LAK on r²SCAN geometries gives a hydroxyl's H at interstitial H (charge -1; with two electrons trapped on metals) in amorphous multicomponent oxide with In, Ga and Zn cations in a mole ratio of 1:3:2 (remark: such values missed their lab check, which had only other elements; a learned potential made the glass; some sites may ionize in a larger cell; some sites include a lasting rearrangement of the glass; most sites are probably less stable than at charge +1) a site-averaged ²H NMR quadrupolar coupling magnitude C_Q (4 sites whose oxygen is bonded to 1 indium and 1 zinc neighbours) of 0.255 MHz.